Computed values

SevenNet-0 (machine-learned potential) gives a 2D form of hafnium silicon telluride (strained +1% along both in-plane axes) a frequency of the lowest Γ-point optical mode (negative values denote imaginary frequencies) of 41.63 cm-1.
PET-OMAD-S (machine-learned potential) gives chalcopyrite ZnSiSb2 a frequency of the lowest Γ-point optical mode (negative values denote imaginary frequencies) of 60.18 cm-1.
DFT (PBE) predicts that anatase titanium dioxide (I4_1/amd, no. 141) has a frequency of the lowest Γ-point optical mode (negative values denote imaginary frequencies) of 119.2 cm-1.
DFT (PBEsol) gives Pt2NBr (P-4m2) a frequency of the lowest Γ-point optical mode (negative values denote imaginary frequencies) of 92.50 cm-1.
r2SCAN meta-GGA predicts that hcp gold ([1-100], [0001] shear strain component = +3.6%) has a frequency of the lowest Γ-point optical mode (negative values denote imaginary frequencies) of 32.68 cm-1.
DFT (PBEsol) predicts that potassium peroxide (P-62m, no. 189) has a frequency of the lowest Γ-point optical mode (negative values denote imaginary frequencies) of 105.7 cm-1, a mean high-frequency relative permittivity of 2.622, a long-wavelength refractive index n∞ averaged over polarisation directions of 1.619 and an optical birefringence (extraordinary minus ordinary) of 0.068.
SevenNet-0 (machine-learned potential) gives TiAgAl2 (P4/mmm, no. 123) (under 4.5 GPa) a frequency of the lowest Γ-point optical mode (negative values denote imaginary frequencies) of 110.7 cm-1.
MACE-MPA-0 (machine-learned potential) predicts that KScZr2O6 (Pmm2) has a frequency of the lowest Γ-point optical mode (negative values denote imaginary frequencies) of 71.31 cm-1.
GFN1-xTB (tight binding) predicts that CSi3 (P3m1, no. 156) (+1% [0001] uniaxial strain) has a frequency of the lowest Γ-point optical mode (negative values denote imaginary frequencies) of 131.1 cm-1.
r2SCAN meta-GGA gives HgZn3Se4 (P3m1, no. 156) a frequency of the lowest Γ-point optical mode (negative values denote imaginary frequencies) of 25.75 cm-1.
PET-MAD-S 1.6 (machine-learned potential) predicts that GeBiGaS4 (I-4m2, no. 119) has a frequency of the lowest Γ-point optical mode (negative values denote imaginary frequencies) of -190.9 cm-1.
PBEsol+D3 predicts that a 2D form of gallium selenide (strained +0.75% along both in-plane axes) has a frequency of the lowest Γ-point optical mode (negative values denote imaginary frequencies) of 54.67 cm-1.
SevenNet-0 (machine-learned potential) predicts that a 2D form of BiSbTe3 (strained +1.5% along both in-plane axes) has a frequency of the lowest Γ-point optical mode (negative values denote imaginary frequencies) of 35.59 cm-1.
PET-OMAD-S (machine-learned potential) gives Pb3Si2C3 (Amm2, no. 38) (remark: doubtful: it relaxed to a cell whose proportions differ from the given one's by over 8%) a frequency of the lowest Γ-point optical mode (negative values denote imaginary frequencies) of -80.02 cm-1.
vdW-DF-cx gives cubic Laves phase HfNi2 a frequency of the lowest Γ-point optical mode (negative values denote imaginary frequencies) of 72.61 cm-1.
PET-OMat-S (machine-learned potential) predicts that PbCdSeTe (R3m, no. 160) (under 2 GPa) has a frequency of the lowest Γ-point optical mode (negative values denote imaginary frequencies) of 60.03 cm-1.